Computed values

Compound; Space group; Functional; Compression modulus [GPa]
AcPtAl; Pnma, orthorhombic; r²SCAN; 62